Simulation summary

PBEsol run on HfZrTi2Si8 (C222), neutral Ti vacancy, 36-atom cell finished: average outward displacement of the defect's nearest neighbors = 0.000 angstrom, maximum displacement of a host atom from its unrelaxed position = 0.081 angstrom
PBEsol run on trigonal ordered Sn0.125Si0.875 (P3m1, trigonal), neutral tin vacancy defect, calculated in a cell of 32 atoms finished: average outward displacement of the defect's nearest neighbors = -0.583 angstrom, maximum displacement of a host atom from its unrelaxed position = 0.726 angstrom